Calculated properties

Q: What does r2SCAN give for Sn-119 Moessbauer spectrometry of ordered SrMg2Sn1.5Ge0.5 [P-4m2]?
A: The average Mössbauer isomer shift (IS) referenced to CaSnO3 or SnO2 is 1.93 mm/s.

Q: What does r2SCAN+U give for K2Fe3(P2O7)2·2H2O [P21/c]?
A: The main component Vzz of the EFG tensor at K is 0.96 ×10²¹ V/m², the (Vxx − Vyy)/Vzz at the K site is 0.52, the K quadrupolar coupling constant CQ (absolute value) is 1.41 MHz and the highest-frequency K NQR line is 0.734 MHz.